Computed values

Compound	Space group	Method	Result
Sc4PdAgZn2	R-3m	r2SCAN meta-GGA	volume 18.7 Å³ per atom
monoclinic ScZrTe₄	P2/m	r²SCAN+rVV10	calculated band-gap energy 0.00 eV
monoclinic Pm₂P₃N₇	C2/c	r2SCAN meta-GGA	valence-band separation Ev1 − Ev2 0.09 eV
monoclinic Y₄CoPd	C2/c	r2SCAN meta-GGA	largest sphere-integrated spin magnetic moment 1.16 μ_B